## InSb3O6(PO4)2 (R-3m)
rev-vdW-DF2 results
volume: 13.4 Å3/atom

## monoclinic Ca5La2Ti8O24 (Pm), H interstitial (H_i)
the study of a defect (r²SCAN, against HSE06's band edges) results
defect formation energy at mid-gap under the most favorable growth conditions: -0.94 eV

## M'-gadolinium tantalate, (010) face
r²SCAN+rVV10 results
specific surface energy: 1.02 J m-2

## hexagonal GST (P-3m1), (0001) face
r²SCAN+D4 results
valence band maximum below the vacuum level: 5.13 eV

## rhombohedral Sr2MgCdAs2Se (R3m)
r²SCANh results
formation energy: -1.41 eV atom⁻¹

## tetragonal Ba2Ac3O2N3 (I4/mmm), ISPIN = 1
r²SCAN+rVV10 results
formation energy: -1.94 eV atom⁻¹

## rhombohedral Ca3MnN3 (R-3)
r²SCAN results
total magnetic moment per atom: 0.43 μB/atom

## trigonal LaCu3As2 (P-3m1), (0001) face
r²SCAN results
workfunction: 4.06 eV